formula	space group	method	rigidity modulus [GPa]	Young's modulus E [GPa]
trigonal ThHfGe2C12	P3m1	DFT-PBEsol	5	15